First-principles data

Q: What does r²SCAN give for V3Co4B7 [Cmcm]?
A: The total magnetic moment per atom is 0.23 Bohr magnetons per atom.

Q: What does r2SCAN+U give for Li3CoO3 [P-1]?
A: The total magnetic moment per atom is 0.00 Bohr magnetons per atom.

Task: estimate the r2SCAN+rVV10 result for K2PaU2Se6 [C2/m].
Answer: total magnetic moment per atom 0.64 Bohr magnetons per atom

Task: estimate the r2SCAN+U result for CeV3(BO3)4 [R32].
Answer: total magnetic moment per atom 0.00 Bohr magnetons per atom

Q: What does r2SCAN+rVV10 give for RbCu2RhCl8 [P-3]?
A: The total magnetic moment per atom is 0.17 Bohr magnetons per atom.

Task: estimate the r²SCAN result for ReFeP [Pnma].
Answer: total magnetic moment per atom 0.00 Bohr magnetons per atom

Q: What does r²SCAN give for CoZr2S4 [Cm]?
A: The total magnetic moment per atom is 0.14 Bohr magnetons per atom.

Q: What does r²SCAN give for Sr2LaPuO6 [P21/c]?
A: The total magnetic moment per atom is 0.00 Bohr magnetons per atom.

Task: estimate the r2SCAN+rVV10 result for Tl4Y3NpSe8 [R-3m].
Answer: total magnetic moment per atom 0.25 Bohr magnetons per atom

Q: What does r²SCAN give for MgFe2Pd8 [C2/m]?
A: The total magnetic moment per atom is 0.77 Bohr magnetons per atom.

Task: estimate the r2SCAN+rVV10 result for KCa2PuBr8 [P2/m].
Answer: total magnetic moment per atom 0.42 Bohr magnetons per atom

Q: What does r²SCAN give for Li2RhO3 [Fddd]?
A: The total magnetic moment per atom is 0.17 Bohr magnetons per atom.

Task: estimate the r²SCAN result for FePd2Pt2 [I4/mmm].
Answer: total magnetic moment per atom 0.00 Bohr magnetons per atom

Q: What does r²SCAN give for V4CrRu [Cmmm]?
A: The total magnetic moment per atom is 0.00 Bohr magnetons per atom.

Q: What does r²SCAN give for Zr2Co3Ru [R-3m]?
A: The total magnetic moment per atom is 0.64 Bohr magnetons per atom.

Q: What does r²SCAN give for EuCdSn [P63mc]?
A: The total magnetic moment per atom is 2.34 Bohr magnetons per atom.

Q: What does r²SCAN give for Ag2Cu3F10 [C2/m]?
A: The total magnetic moment per atom is 0.13 Bohr magnetons per atom.

Q: What does r2SCAN+U give for Fr2PuO5 [P4/mmm]?
A: The total magnetic moment per atom is 0.00 Bohr magnetons per atom.

Q: What does r2SCAN+rVV10 give for Cs2AgAmI6 [Fm-3m]?
A: The total magnetic moment per atom is 0.60 Bohr magnetons per atom.

Task: estimate the r2SCAN+U result for Na2Co(CO3)(SO4) [P21].
Answer: total magnetic moment per atom 0.00 Bohr magnetons per atom

Task: estimate the r²SCAN result for FeRh3 [P63/mmc].
Answer: total magnetic moment per atom 0.00 Bohr magnetons per atom

Q: What does r²SCAN give for NbNi14Sb [P4/mmm]?
A: The total magnetic moment per atom is 0.00 Bohr magnetons per atom.

Q: What does r²SCAN give for Mn5Al [Cmmm]?
A: The total magnetic moment per atom is 0.33 Bohr magnetons per atom.

Q: What does r²SCAN give for YFe4Ge2 [P42/mnm]?
A: The total magnetic moment per atom is 1.41 Bohr magnetons per atom.

Q: What does r²SCAN give for NbFe4Ni15 [P4/mmm]?
A: The total magnetic moment per atom is 0.00 Bohr magnetons per atom.

Q: What does r2SCAN+U give for K3V(PO4)2 [P-3m1]?
A: The total magnetic moment per atom is 0.00 Bohr magnetons per atom.

Q: What does r2SCAN+rVV10 give for Cs2U2NpSe6 [C2/m]?
A: The total magnetic moment per atom is 0.82 Bohr magnetons per atom.

Q: What does r²SCAN give for CsKF3 [P21/m]?
A: The total magnetic moment per atom is 0.20 Bohr magnetons per atom.

Task: estimate the r²SCAN result for Mn5Ru6Ga [Cmmm].
Answer: total magnetic moment per atom 1.24 Bohr magnetons per atom

Task: estimate the r²SCAN result for NiIr2Pd [R-3m].
Answer: total magnetic moment per atom 0.15 Bohr magnetons per atom

Task: estimate the r²SCAN result for Nb2CoGe [P21/m].
Answer: total magnetic moment per atom 0.00 Bohr magnetons per atom

Q: What does r²SCAN give for Co13Ni3 [Amm2]?
A: The total magnetic moment per atom is 1.59 Bohr magnetons per atom.